{"formula": "BaCu", "sg": "#194", "xc": "r²SCAN", "modulus of rigidity (G) [GPa]": 7, "Young's modulus of elasticity [GPa]": 18}
{"formula": "Tl3InSb2Te2Se4", "sg": "P-3m1", "case": "(0001) surface", "xc": "r²SCAN", "specific surface energy [J m⁻²]": 0.2}
{"formula": "GePO3N(1 -1 1) surface", "sg": "#1", "xc": "r²SCAN", "specific surface energy [J m⁻²]": 1.3}
{"formula": "MgZn2-type TmRe2", "xc": "linear response in r2SCAN", "electron-phonon coupling strength": 0.68}
{"formula": "beta-KSiH3", "sg": "Pnma", "xc": "Slack's formula on r2SCAN's elastic constants", "Slack-model lattice thermal conductivity κL at 300 K [W/(m·K)]": 0.9}
{"formula": "NaLiHgGeSe4", "sg": "I-4", "xc": "r2SCAN+rVV10", "formation energy from the elements [eV per atom]": -0.7}
{"formula": "Be2GeO4", "sg": "I-42d", "xc": "HSE06", "theoretical bandgap [eV]": 6.0}
{"formula": "Mn2Os3C(10-10) surface", "sg": "#187", "xc": "r²SCAN", "specific surface energy [J m⁻²]": 2.9}
{"formula": "AgGa3As2S2", "sg": "#26", "xc": "HSE06", "mean atomic volume [Å^3/atom]": 22}
{"formula": "LiSc2HfO2N2", "sg": "#47", "xc": "r²SCAN", "mean atomic volume [Å^3/atom]": 11}
{"formula": "double perovskite Sr2VMoO6", "xc": "r2SCAN, for the best-conducting or the mean polarisation", "remark": "above a zero of ε1 at 0.37 eV that is too damped to count", "energy ħω_pl of the lowest plasma resonance (highest-conductivity or mean polarisation) [eV]": 2.10}
{"formula": "NaCdIn3P4", "sg": "R3m", "case": "temperature: 300", "xc": "Boltzmann equation in PET-MAD, on a structure that the potential relaxed and DFT didn't", "coherence fraction κC/κL at 300 K (MLIP, BTE) [%]": 6.67, "4ph share of the total scattering rate of heat-carrying phonons at 300 K (phonon BTE with an ML potential) [%]": 13.9, "mean free path above which phonons carry half of the heat at 300 K (Boltzmann transport, machine-learned potential) [nm]": 7.3, "aa component of the lattice thermal conductivity tensor at 300 K (phonon Boltzmann equation, ML interatomic potential) [W/(m·K)]": 2.28, "lattice thermal conductivity κb at 300 K from BTE calculations with an ML potential [W/(m·K)]": 2.28, "κL,c(300 K) from MLIP + phonon BTE [W/(m·K)]": 0.49}